Simulation summary

## orthorhombic HgZn3O4 (Pmn21, orthorhombic), Se atom occupying an O lattice site (site 2 of 3), 1-in-16 replacement
DFT-PBEsol results
ΔE_sub: 1.81 eV

## orthorhombic Sr2Sn (Pnma, orthorhombic)
hybrid DFT (HSE06) results
calculated electronic band gap: 0.60 eV

## monoclinic Cd3AsI3 (Pm, monoclinic), neutral He interstitial, 28-atom supercell, elemental reference states
DFT-PBEsol results
formation enthalpy: 0.17 eV

## Fe2Co4SiGe3 (Pmm2)
OFR2 results
electronic DOS in a window of about ±0.4 eV centered on the Fermi energy: 0.746 states/eV per atom
spin polarisation of the electronic states near the Fermi level: -22.21 %
maximum site-projected spin moment: 2.315 μB

## tetragonal BaMgAu2Ga (I-4m2, tetragonal)
DFT (r2SCAN) results
electronic DOS in a window of about ±0.4 eV centered on the Fermi energy: 0.509 states/eV per atom

## monoclinic Ga3B5In4P8As4 (C2, monoclinic)
PET-OMat-S (machine-learned potential) results
formation energy: -0.06 eV per atom

## orthorhombic CdSnSCl2 (Cmcm, orthorhombic), free-standing 2D crystal, 1 ML
HSE12s results
calculated direct gap Eg,dir: 3.920 eV

## orthorhombic AgCNS (Pnnm, orthorhombic), Sb atom occupying a S lattice site, 1-in-16 replacement
hybrid DFT (HSE06) results
lattice constant a: 7.327 Å
cell length b: 11.57 Å
lattice parameter c: 4.223 Å
average distance from the impurity site to its closest neighbour: 2.107 Å
change in average atomic volume: 1.562 %

## tetragonal ZrAg5 (110) (P4/mmm, tetragonal), 4.1 Å thick film
hybrid DFT (HSE06) results
remark: doubtful: it includes the strain energy of another functional's geometry
γ_surf: 1.07 J/m2

## monoclinic HfTiSe4 (C2/m, monoclinic)
r2SCAN+D3(BJ) results
formation energy: -1.42 eV per atom

## monoclinic Fr2Tl3I5 (C2/m, monoclinic)
DFT (r2SCAN) results
lattice constant a: 18.72 Å
cell length b: 5.129 Å
lattice parameter c: 13.31 Å

## CuBiO2 (C2/m)
r2SCAN+D3(BJ) results
formation energy: -0.91 eV per atom